crystal, symmetry, case, functional, result
monoclinic HfO2, P21/c, "S on O's site next to Sr on Hf's site, charge +4, at a 3-fold site of O, C1 symmetry, local vibrational mode: the highest of 3, mainly a stretch of O-S", DFT (r2SCAN), fractional contribution to the kinetic energy of the mode from one oxygen atom located 1.54 Å from the defect sulfur 0.60; fraction of the mode's kinetic energy localized on the defect's S atom 0.33; fractional contribution to the kinetic energy of the mode from one oxygen atom located 1.56 Å from the defect sulfur 0.02
4H-silicon carbide, -, "Mg_Si-As_Si complex, 4H polytype, charge +1, Cs symmetry, local vibrational mode: the 4th highest of 4, mostly of atoms other than the defect's Mg, in a phonon gap", DFT (r2SCAN), "kinetic energy fraction of the mode localized on a C neighbor at 2.12 Å from the defect Mg 0.57; normalized kinetic energy distribution (KED) weight of the Si atom contributing most to the mode out of 3 nearby 0.08; modal KE fraction (nearby Si, 2nd highest value of 3) 0.07; fraction of the mode's kinetic energy on a nearby Si atom (3rd largest contribution among 3 such atoms) 0.07; fraction of the mode's kinetic energy localized on the defect's Mg atom 0.03"
α-quartz silica, P3_221, "B_i center, charge +3, C2 symmetry, local vibrational mode: the 2nd highest of 4, in a phonon gap", DFT (r2SCAN), fractional contribution to the mode's kinetic energy from the largest contributor of 3 oxygen atoms 1.51 Å from the defect's boron 0.27; fractional contribution to the kinetic energy of the mode from one oxygen atom located 1.52 Å from the defect boron 0.27; fraction of the mode's kinetic energy localized on the defect's B atom 0.21; proportion of the vibrational mode's kinetic energy carried by an O neighbour 1.51 Å away from the B of the defect (2nd greatest share of 3 such neighbours) 0.06; fractional contribution to the mode's kinetic energy from the 3rd largest contributor of 3 oxygen atoms 1.51 Å from the defect's boron 0.06; angle between the c axis and the displacement of the defect B atom 90 °
silicon-I, -, "C_i-Ge_Si complex, charge +1, Cs symmetry, local vibrational mode: the highest of 2", DFT (r2SCAN), fraction of the mode's kinetic energy localized on the defect's C atom 0.76; kinetic energy fraction of the mode localized on a Si neighbor at 1.77 Å from the defect C 0.19; kinetic energy fraction of the mode localized on a Si neighbor at 1.85 Å from the defect C 0.04; angle of the mode eigenvector to a ⟨111⟩ axis at the defect's carbon atom 23 °